- FeSi2 (No. 123), randomly distributed substitutional Si on Fe sites, defect site fraction 6.2/100 overall, 19% on Fe sites, spin-polarized with FM initial guess: DFT-PBEsol (remark: a cell changed shape, which a film might not allow) approximate percentage of the projected density of states at EF on Fe atoms 85 %, approximate percentage of the projected density of states at EF on Si atoms 15 %
- α-quartz SiO2, (Mg_Si + S_O) complex, most stable geometry for each charge state: hybrid DFT (HSE06) (remark: not checked against measurements) (0/−1) thermodynamic transition level above the valence band edge 3.92 eV, pressure coefficient of the (0/-1) transition level relative to the valence band maximum 120 meV/GPa, pressure coefficient of the depth of the (0/-1) charge transition level below the conduction band edge -15 meV/GPa
- ZrO2 (polar orthorhombic Pca2₁) doped with Sc on 12.5% of the cation sublattice and charge-balanced by vacancies on 3.12% of O sites, in-plane lattice fixed to the polar phase's (001) plane at -2% biaxial strain, most stable orientation of this phase, one Zr28Sc4O62 special quasirandom structure: HSE06 on r²SCAN+rVV10 geometries (remark: not checked against measurements) theoretical E_gap (counting any defect levels) 5.18 eV
- shorted metal-ferroelectric-metal structure of Pca2_1 Hf0.5Zr0.5O2(001) with N-terminated MoN(0001) as top and bottom electrodes, tFE = 8 cation layers, ordered alloy, MoN (NiAs type) strained to match the FE, single domain, abrupt electrode/FE interfaces, P = 0 for cubic fluorite: r²SCAN+rVV10 (remark: the same calculation in HSE06 missed its lab check; the electrode is strained by up to 8.1%; an electrode reconstructed) hole SBH at the interface on the head side of the polarization vector 1.44 eV
- aqueous oxidation of the Si-Si bond of SiF3-SiH2CH3 (a cluster model of carbon-doped silicon) by HO2⁻, +3 explicit H₂O, c(etchant) = 1 mol/L, stepwise oxidation, alternative to the most favorable path found: LC-ωPBE-D3(BJ)/SMD//B3LYP-D4 (remark: this method missed its lab check; rough, as a constrained structure stands in for a saddle) Gibbs energy of activation at 25 °C taken as the largest increase from the reactants or any preceding minimum 71.8 kJ mol⁻¹
- aqueous conversion of [LaBr(H2O)7]²⁺ (square antiprismatic, singlet) to [LaBr(H2O)6]²⁺ (capped octahedral, singlet), balanced with H2O(l): PBE0-D3(BJ)/SMD//B3LYP-D4 with no outer waters (remark: not checked against measurements) standard Gibbs free energy change at 25 °C 2.0 kJ mol⁻¹
- amorphous In-Ga-Zn oxide (In:Ga:Zn = 4:1:1), Zn atom (bonded to 4 O; 3.68 Å from the defect) at an O vacancy with one H 4.0 Å away (charge -1; as H on metal; the missing O was bonded to 4 In; the metals nearest to the vacant site are In at 1.7 Å, In at 1.9 Å, In at 2.0 Å, Zn at 3.7 Å and Ga at 3.8 Å): DFT (r2SCAN) (remark: not checked against measurements; a learned potential made the glass; metals trap two of the electrons, and in HSE06 such forms are almost never as stable as charge +1; without the cell's charged background, about 0.2 eV higher per unit of positive charge; with the core hole its sign may differ) initial-state Zn 1s core-level shift (CLS) from the mean Zn binding energy in the defect-free film 0.23 eV, initial-state Zn 1s core-level shift (CLS) from the same atom's binding energy in the pristine structure 0.03 eV
- GeS2 (amorphous), reaction S-S + CH3OH → S-OCH3 + H-S of one molecule with one S-S bond, one 2.06 Å S–S bond picked for a low transition state, attacked S bonded to 1 S and 1 Ge, leaving S bonded to 1 S and 1 Ge at 93° to the bond: rev-vdW-DF2 on r²SCAN+rVV10 geometries (remark: not checked against measurements; a learned potential made the glass) reactant complex energy with respect to the isolated molecule and the empty glass -0.18 eV